Calculated properties

| Crystal | System | Method | Remark | Thermochemical threshold energy at 0 K [eV] |
|---|---|---|---|---|
| gas-phase DEA pathway from CuF(OH) to the fragment anion OH⁻ and its neutral counterpart CuF | - | r2SCAN-D4//ωB97X-D3(BJ) | not checked against measurements; the double hybrid and the other functionals disagree | 1.70 |
| polar dissociation of an isolated WO$_{2}$I$_{2}$ molecule to WO$_{2}$I⁺ and I⁻ by electron impact | - | CCSD(T)//ωB97X-D3(BJ) | not checked against measurements; some of this molecule's thresholds have a large triples correction | 9.27 |
| the gas-phase dissociative electron attachment e⁻ + RhH(CO)2 → Rh(CO)2 + H⁻ | - | B2GP-PLYP-D3(BJ)//ωB97X-D3(BJ) | not checked against measurements | 2.32 |
| gas-phase dissociative ionization e⁻ + GaMe(CF3) → GaMe⁺ + CF3 + 2 e⁻ | - | r2SCAN-D4//ωB97X-D3(BJ) | not checked against measurements | 9.18 |
| gas-phase DEA pathway from SiF(NCO) to the fragment anion NCO⁻ and its neutral counterpart SiF | - | ωB97M-V//ωB97X-D3(BJ) | not checked against measurements | 1.49 |
| gas-phase dissociative ionization e⁻ + ZnEt2(SMe2) → ZnEt(SMe2) + C2H5⁺ + 2 e⁻ | - | ωB97M-V//ωB97X-D3(BJ) | not checked against measurements | 10.89 |
| gas-phase DEA pathway from CF$_{3}$SO$_{3}$H to the fragment anion CF$_{3}$⁻ and its neutral counterpart SO$_{2}$(OH) | parent molecule: trifluoromethanesulfonic acid | B2GP-PLYP-D3(BJ)//ωB97X-D3(BJ) | not checked against measurements | 1.10 |
| gas-phase dissociative electron attachment e⁻ + AlCl2(OMe) → AlCl2⁻ + OCH3 | - | r2SCAN-D4//ωB97X-D3(BJ) | not checked against measurements | 2.44 |
| the gas-phase ion-pair formation e⁻ + SbOF2 → SbF2⁺ + O⁻ + e⁻ | - | B2GP-PLYP-D3(BJ)//ωB97X-D3(BJ) | not checked against measurements | 10.33 |
| dissociative attachment process e + CHFBr → F + CHBr⁻ in the gas phase | - | CCSD(T)//ωB97X-D3(BJ) | not checked against measurements | 3.29 |
| gas-phase dissociative electron attachment e⁻ + MoCp2H → MoCp2 + H⁻ | - | r2SCAN-D4//ωB97X-D3(BJ) | not checked against measurements | 1.99 |
| the gas-phase dissociative electron attachment e⁻ + CoCl2 → CoCl⁻ + Cl | - | B2GP-PLYP-D3(BJ)//ωB97X-D3(BJ) | not checked against measurements | 2.89 |
| gas-phase dissociative ionization e⁻ + Si(nPr)(OMe)2 → Si(nPr)(OMe) + OCH3⁺ (rearranged) + 2 e⁻ | - | ωB97M-V//ωB97X-D3(BJ) | not checked against measurements | 10.36 |
| gas-phase DI channel e⁻ + CHF$_{2}$CN → 2e⁻ + CF$_{2}$CN⁺ + H | parent molecule: difluoroacetonitrile | B2GP-PLYP-D3(BJ)//ωB97X-D3(BJ) | this method's mean absolute error is over its lab check's limit | 13.49 |
| dissociative attachment process e + SiHCl$_{2}$ → H + SiCl$_{2}$⁻ in the gas phase | - | CCSD(T)//ωB97X-D3(BJ) | not checked against measurements | 0.82 |
| the gas-phase dissociative electron attachment e⁻ + W(CO)3(N2) → W(CO)2(N2)⁻ + CO | - | ωB97M-V//ωB97X-D3(BJ) | not checked against measurements | 0.80 |
| gas-phase DEA reaction OsO$_{2}$Cl$_{2}$ + e⁻ → OsO$_{2}$Cl + Cl⁻ | - | ωB97M-V//ωB97X-D3(BJ) | not checked against measurements | -1.14 |
| the gas-phase dissociative electron attachment e⁻ + GaMe2(iPr) → GaMe2⁻ + iPr | - | B2GP-PLYP-D3(BJ)//ωB97X-D3(BJ) | not checked against measurements | 1.87 |
| the gas-phase dissociative electron attachment e⁻ + RuCl(CO)4 → Ru(CO)4⁻ + Cl | - | ωB97M-V//ωB97X-D3(BJ) | not checked against measurements; far from the other functionals | 1.25 |
| gas-phase reaction e + PH$_{2}$I → PHI + H⁺ + 2e | - | CCSD(T)//ωB97X-D3(BJ) | not checked against measurements | 16.85 |
| gas-phase dissociative electron attachment e⁻ + ZnMe2(NMe3) → ZnMe(NMe3) + CH3⁻ | - | r2SCAN-D4//ωB97X-D3(BJ) | not checked against measurements | 3.06 |
| gas-phase DEA pathway from La(OH)$_{2}$ to the fragment anion OH⁻ and its neutral counterpart La(OH) | - | r2SCAN-D4//ωB97X-D3(BJ) | not checked against measurements | 3.50 |
| gas-phase dissociative electron attachment e⁻ + PCl2(SMe) → PCl(SMe) + Cl⁻ | - | ωB97M-V//ωB97X-D3(BJ) | not checked against measurements | -0.22 |
| gas-phase dissociative electron attachment e⁻ + TiCpF2 → TiF2 + Cp⁻ | - | B2GP-PLYP-D3(BJ)//ωB97X-D3(BJ) | not checked against measurements | 2.37 |
| the gas-phase dissociative electron attachment e⁻ + AcOEt → OEt + CH3CO⁻ | parent molecule: ethyl acetate | CCSD(T)//ωB97X-D3(BJ) | not checked against measurements; a structure keeps a stray imaginary mode | 3.82 |
| polar dissociation of an isolated GaClBr molecule to GaCl⁺ and Br⁻ by electron impact | - | ωB97M-V//ωB97X-D3(BJ) | not checked against measurements | 8.06 |
| gas-phase dissociative ionization e⁻ + iPr → CMe2⁺ + H + 2 e⁻ | parent molecule: isopropyl radical | CCSD(T)//ωB97X-D3(BJ) | not checked against measurements | 12.04 |
| the gas-phase dissociative electron attachment e⁻ + InMe(OSiMe3) → InMe + OSiMe3⁻ | - | B2GP-PLYP-D3(BJ)//ωB97X-D3(BJ) | not checked against measurements | -0.21 |
| gas-phase dissociative ionization e⁻ + GaCl2(dmp) → GaCl(dmp) + Cl⁺ + 2 e⁻ | dmp: 3-dimethylaminopropyl | B2GP-PLYP-D3(BJ)//ωB97X-D3(BJ) | not checked against measurements | 17.58 |
| gas-phase reaction e + PtBr$_{2}$ → PtBr + Br⁺ + 2e | - | PBE0-D3(BJ)//ωB97X-D3(BJ) | not checked against measurements | 14.94 |
| gas-phase DEA reaction SiCl$_{2}$(NiPr$_{2}$) + e⁻ → SiCl(NiPr$_{2}$) + Cl⁻ | - | PBE0-D3(BJ)//ωB97X-D3(BJ) | not checked against measurements | -0.65 |
| gas-phase ion-pair formation e⁻ + SiH(NHtBu)2 → SiH(NHtBu)⁻ + NHtBu⁺ (rearranged) + e⁻ | - | r2SCAN-D4//ωB97X-D3(BJ) | not checked against measurements | 7.37 |